Simulation summary

Br hopping between interstitial positions in Ru (P6_3/mmc) (in the (001) plane, along the fastest axis) was studied in RPBE + harmonic transition-state theory on rescaled r²SCAN geometries and vibrations (remark: not checked against measurements; the small cell strains the interstitial, raising its energy; the small cell strains the saddle, raising its energy; most of the impurity would be trapped at vacancies, so a measured diffusivity would be lower), where its log₁₀[D(100 °C)/(m² s⁻¹)] equals -14.7, its log₁₀[D(400 °C)/(m² s⁻¹)] equals -11.0, its log₁₀[D(800 °C)/(m² s⁻¹)] equals -9.3, its activation energy for diffusion from the Arrhenius slope at 400 °C equals 0.60 eV and its log₁₀ of the diffusivity prefactor in m²/s at 400 °C equals -6.5.
B hopping between interstitial positions in TaN (P-6m2) (at rest B takes a site of N and pushes that atom out, in the slowest direction, along [001]) was studied in r²SCAN+rVV10 + harmonic transition-state theory on rescaled r²SCAN geometries and vibrations (remark: not checked against measurements; the path seems to pass a lower site, so the real barrier is higher; most of the impurity would be trapped at vacancies, so a measured diffusivity would be lower; reaching this path from the most stable site may cost more), where its log₁₀[D(100 °C)/(m² s⁻¹)] equals -44.2, its log₁₀[D(400 °C)/(m² s⁻¹)] equals -27.4, its log₁₀[D(800 °C)/(m² s⁻¹)] equals -19.7, its activation energy for diffusion from the Arrhenius slope at 400 °C equals 2.78 eV and its log₁₀ of the diffusivity prefactor in m²/s at 400 °C equals -6.6.
Within r²SCAN + harmonic transition-state theory, B hopping between interstitial positions in CuAl2 (I4/mcm) (direction of minimum diffusivity, lying in the (001) plane) (remark: not checked against measurements) is found to have a log₁₀[D(100 °C)/(m² s⁻¹)] of -30.1, a log₁₀[D(400 °C)/(m² s⁻¹)] of -19.5, a log₁₀[D(800 °C)/(m² s⁻¹)] of -14.6, an activation energy for diffusion from the Arrhenius slope at 400 °C of 1.76 eV and a log₁₀ of the diffusivity prefactor in m²/s at 400 °C of -6.4.